DFT results

Within RPBE, Sn substituting for Nb in Li2TaNbO6 (R3) (1 in 4) is found to have a calculated maximum gap around the Fermi energy of 3.856 eV and a calculated ε(lowest unoccupied) − ε(highest occupied) of 0.000 eV.